DFT results

According to LDA, the monoclinic In3PAsSb (0 1 0) surface (Cm) (6.5-Å-thick slab) has an electron affinity χ of 4.64 eV.